Calculated properties

1. amorphous SiO2 with 4.1 OH/nm², reaction O-H* + O-Mg(C5H5)* → (O)2Mg* + CpH (later ligand exchange; following O-H* + MgCp2 → O-Mg(C5H5)* + CpH; the grafted Mg is bonded to one O and one OH of the surface), periodic surface cell, 1.45 nm²: ωB97M-V//r²SCAN+rVV10 (remark: not checked against measurements; one patch of a glass that a learned potential made) reaction energy ΔE_r to the isolated products 1.49 eV, energy change of reaction to the separated products at the most favorable site identified 1.38 eV, energy of reaction to the adsorbed products (desorption not included) 0.09 eV, desorption energy E_des (gaseous product) 1.40 eV
2. amorphous HfO2 with 6.7 OH/nm², reaction PH2(tBu) → C4H10P* + H* (by P-H scission, with the H going to the surface's O; PH2(tBu) = (tert-butyl)phosphine), simulation cell cross-section 1.19 nm²: r²SCAN+rVV10 (remark: not checked against measurements; one patch of a glass that a learned potential made; other bonds change too) reaction energy to the adsorbed products relative to the separated reactants (annealed surface) -0.20 eV
3. cyclo[CCH(O)CHCHCHCH]* + * → cyclo[CCCH(O)CHCHCH]* + H* over Ru(10-11): RPBE//rev-vdW-DF2 (remark: not checked against measurements) Δ_rE for separately adsorbed species 0.00 eV
4. reaction Ti(CH3NCH2)(N(CH3)2)* → Ti(N(CH3)2)* + CH3NCH2* on Si-terminated C54-TiSi2(111): optB88-vdW//rev-vdW-DF2 (remark: this method puts whole depositions too far uphill) Δ_rE for separately adsorbed species -0.22 eV
5. reaction Al(N(CH3)2)(Me-amd)* → Al(Me-amd)* + N(CH3)2* on Al-terminated RuAl(100), Me-amd: N,N'-dimethylacetamidinate: rev-vdW-DF2 (remark: this method puts whole depositions too far uphill) Δ_rE for separately adsorbed species 0.38 eV
6. reaction HF* + O* → OH* + F* on Mo(321): optB88-vdW//rev-vdW-DF2 (remark: not checked against measurements) Δ_rE for separately adsorbed species -1.42 eV
7. cyclo[CCCH2CH2CCH(O)CH2CH2]* + * → cyclo[CCCH2CH2CH(O)CCHCH2]* + H* over Ir(211): rev-vdW-DF2 (remark: not checked against measurements) Δ_rE for separately adsorbed species -0.60 eV
8. the reaction MoO(OH)Cl2* → MoO2Cl2* + H* on Mo/N-terminated β-Mo2N(001): optB88-vdW//rev-vdW-DF2 (remark: this method puts whole depositions too far uphill) Δ_rE for separately adsorbed species -0.58 eV
9. *CH2CCHC → *CHCCHC + *H over Rh(111): RPBE//rev-vdW-DF2 (remark: not checked against measurements) Δ_rE for separately adsorbed species 0.11 eV
10. Si(100)-(2×1):H with one H per dimer atom, reaction Si-H* + Hf(MeCp)2Me2 → Si-Hf(MeCp)2Me* + CH4 (Hf(MeCp)2Me2 = dimethylbis(methylcyclopentadienyl)hafnium), simulation cell cross-section 1.18 nm²: rev-vdW-DF2//r²SCAN+rVV10 (remark: not checked against measurements) reaction energy from the separated reactants to the adsorbed products -1.28 eV, overall energy change of reaction from isolated reactants to isolated products -1.09 eV, desorption energy E_des of the gas-phase product 0.19 eV
11. pristine W(110), reaction CH3O3S* + H2 → MeSO3H + H* at a full inhibitor layer of methanesulfonic acid (bound by MeSO3H → CH3SO3* + ½ H2; 6.1 per nm²), simulation cell cross-section 1.48 nm²: RPBE//r²SCAN+rVV10 (remark: r2SCAN+rVV10 missed its lab check on layers' densities and losses) reaction energy from the separated reactants to the adsorbed products 0.49 eV, overall energy change of reaction from isolated reactants to isolated products -0.86 eV, desorption energy E_des of the gas-phase product -1.35 eV
12. H-passivated Si0.5Ge0.5(001)-2×1, except at the reaction site, pseudomorphic to Si with −2.0% in-plane strain, reaction Ge2H6(g) → GeH3* + GeH3* (dissociative adsorption) at the two atoms of one dimer (bare Ge and bare Ge), periodic surface cell, 2.36 nm²: rev-vdW-DF2//r²SCAN+rVV10 (remark: not checked against measurements; one random arrangement of the alloy; other bonds change too; the product isn't quite the equation's) E_rxn (product vs. separated reactants) -0.61 eV
13. reaction CuI* + SiH3* → Cu* + SiH3I* on Cu(111): optB88-vdW//rev-vdW-DF2 (remark: this method puts whole depositions too far uphill) Δ_rE for separately adsorbed species 1.05 eV
14. otherwise adsorbate-free GaAs(110) surface, reaction H* + H* → H2(g) (recombinative desorption) at two bonded surface atoms (Ga-H and As-H), periodic surface cell, 1.35 nm²: rev-vdW-DF2//r²SCAN+rVV10 (remark: not checked against measurements) reaction energy ΔE_r to the isolated products 0.00 eV, energy of reaction to the adsorbed products (desorption not included) -0.05 eV, desorption energy E_des (gaseous product) 0.05 eV
15. CH2CHCCH(ads) → CHCHCCH(ads) + H(ads) on NiSi(010) (Ni/Si termination, b < a < c): rev-vdW-DF2 (remark: not checked against measurements) Δ_rE for separately adsorbed species 0.12 eV
16. amorphous Si3N4 with 4.3 NH2 and 4.3 NH per nm², reaction [C2F3O2]* + HfCp(NMe2)3 → NMe2* + [C2F3O2]Hf(C5H5)(NMe2)2 (HfCp(NMe2)3 = (cyclopentadienyl)tris(dimethylamido)hafnium) at a full inhibitor layer of CF3COOH (bound by CF3COOH + NH2* → C2O2F3* + NH3; 3.4 per nm²), less one molecule per cell,, 1.16 nm² cell: optB88-vdW//r²SCAN+rVV10 (remark: not checked against measurements; its edge-sharing tetrahedra may be unusually reactive; one patch of a glass that a learned potential made; the slab has a lower form) reaction energy from the separated reactants to the adsorbed products -1.68 eV, overall energy change of reaction from isolated reactants to isolated products -0.62 eV
17. B2* dissociation into 2 B* on the Al/Rh-terminated RhAl(110) surface: r²SCAN+rVV10//rev-vdW-DF2 (remark: not checked against measurements) Δ_rE for separately adsorbed species -0.57 eV
18. hydroxylated (0001) surface of α-Al2O3 with a bridging OH density of 15.3 nm⁻², reaction O-H* + B2H6 → O-B2H5* + H2 (first ligand exchange), periodic surface cell, 1.37 nm²: ωB97M-V//r²SCAN+rVV10 (remark: not checked against measurements; other bonds change too) reaction energy after desorption of the gaseous product, relative to the separated reactants 1.06 eV, energy of the adsorbed products relative to the separated reactants, before desorption 0.92 eV, desorption energy E_des (gaseous product) 0.14 eV
19. surface reaction CHNH2_ads → CHNH_ads + H_ads on TiN(100), N/Ti termination: optB88-vdW//rev-vdW-DF2 (remark: not checked against measurements) Δ_rE for separately adsorbed species 0.08 eV
20. amorphous Ta2O5 with 4.7 OH per nm², reaction Hf(NMe2)4 → Hf(NMe2)3* + NMe2* (Hf(NMe2)4 = tetrakis(dimethylamido)hafnium), 1.27 nm² cell: HSE06-D3(BJ)//r²SCAN+rVV10 (remark: not checked against measurements; one patch of a glass that a learned potential made; the slab has a lower form) reaction energy from the separated reactants to the adsorbed products -2.15 eV
21. a-SrTiO3, reaction Ti-O + H2O → Ti-OH + H-O of one molecule with one Ti-O bond, at a representative 1.87 Å Ti–O bond, attacked Ti coordinated by 4 O, leaving O by 2 Ti and 2 Sr at 89°, 91° and 136° to the bond: r²SCAN+rVV10 (remark: this method missed its lab check on reaction energies; a learned potential made the glass; other bonds change too; the search is unsure in glasses with a metal) ΔE_r with respect to the isolated gas molecule and the empty glass host (exothermic if < 0) -0.37 eV
22. Al(CH3CH(CH2)CH3)I* decomposition to Al(CH3CH(CH2)CH3)* + I* on the aluminum-terminated (110) surface of Al3Ti: r²SCAN+rVV10//rev-vdW-DF2 (remark: this method puts whole depositions too far uphill) Δ_rE for separately adsorbed species 0.11 eV
23. reaction Al(CH3CH(CH2)CH3)* → Al* + CH3CH(CH2)CH3* on Al-terminated γ-TiAl(110): RPBE//rev-vdW-DF2 (remark: this method puts whole depositions too far uphill) Δ_rE for separately adsorbed species 1.12 eV